Compound	System	Functional	Remark	q$_B$(reacting Ru, TS) from Bader charge analysis [e]	q$_B$(reacting C, TS) from Bader charge analysis [e]	q$_B$(reacting H, TS) from Bader charge analysis [e]
Ru(0001) (clean surface)	reaction HfCp(NMe2)3 → C11H22HfN3* + H* (by C-H scission; HfCp(NMe2)3 = (cyclopentadienyl)tris(dimethylamido)hafnium) at a full inhibitor layer of diethyl sulfide (bound by Et2S → C2H5S* + C2H5*; 2.5 per nm²), slab cell with a surface area of 1.57 nm²	r2SCAN+rVV10	an unconfirmed saddle; the inhibitors move aside, over an unknown barrier	0.09	0.28	-0.10